First-principles data

## Rb2ZrCl6 (rubidium zirconium chloride) (space group R-3, no. 148), +2.4% biaxial strain in the (11-20) plane
r2SCAN+D3(BJ)-ATM results
strain-induced change in total energy: 3.119 meV per atom
average in-plane normal stress (+ tensile, − compressive): 0.684 GPa

## KLi2SbS4 (space group I-42m), +3% shear strain between [110] and [001]
DFT (r2SCAN) results
strain-induced change in total energy: 1.093 meV per atom
shearing stress (τ): 0.480 GPa